First-principles data

Na4BaO3 (C2/m), element: Na, temperature: 600, vacancies: 2 by PET-MAD corrected by r2SCAN, by classical dynamics => log₁₀ of the sodium self-diffusion coefficient (or its upper limit) from molecular dynamics with a DFT-corrected interatomic potential at 600 K with 2% of Na sites vacant -5.68 cm²/s, log Na-ion conductivity (or upper bound) at 600 K with 2% Na vacancies -0.21 log₁₀ of S/cm, Arrhenius activation energy of sodium diffusivity with 2% of sodium sites unoccupied from MD simulations using a DFT-corrected machine-learning potential 0.25 eV
Ba1 Mg1 Na2 O8 P2 (P3̄) by PET-MAD corrected by r2SCAN, by classical dynamics (remark: an upper limit) => log₁₀ of the sodium self-diffusion coefficient (or its upper limit) from molecular dynamics with a DFT-corrected interatomic potential at 600 K with 2% of Na sites vacant -7.79 cm²/s, log Na-ion conductivity (or upper bound) at 600 K with 2% Na vacancies -3.25 log₁₀ of S/cm
Cl6 Er1 Na3 (Pca2₁), element: Na, temperature: 600, vacancies: 2 by PET-OMat corrected by r2SCAN+rVV10, by classical dynamics => log₁₀ of the sodium self-diffusion coefficient (or its upper limit) from molecular dynamics with a DFT-corrected interatomic potential at 600 K with 2% of Na sites vacant -5.61 cm²/s, log Na-ion conductivity (or upper bound) at 600 K with 2% Na vacancies -0.86 log₁₀ of S/cm, Arrhenius activation energy of sodium diffusivity with 2% of sodium sites unoccupied from MD simulations using a DFT-corrected machine-learning potential 0.35 eV
Na2 O2 Zn1 (Pbcn), element: Na, temperature: 600, vacancies: 2 by PET-MAD corrected by r2SCAN, by classical dynamics (remark: perhaps an upper limit) => log₁₀ of the sodium self-diffusion coefficient (or its upper limit) from molecular dynamics with a DFT-corrected interatomic potential at 600 K with 2% of Na sites vacant -6.01 cm²/s
Cl6 Na3 Tb1 (Pca2₁), element: Na, temperature: 600, vacancies: 2 by PET-OMat corrected by r2SCAN, by classical dynamics => log₁₀ of the sodium self-diffusion coefficient (or its upper limit) from molecular dynamics with a DFT-corrected interatomic potential at 600 K with 2% of Na sites vacant -5.42 cm²/s, log σ_ion (or upper bound) for Na from DFT-corrected MLIP MD at T = 600 K and 2% Na-site vacancy concentration -0.57 S/cm, Arrhenius activation energy of sodium diffusivity with 2% of sodium sites unoccupied from MD simulations using a DFT-corrected machine-learning potential 0.35 eV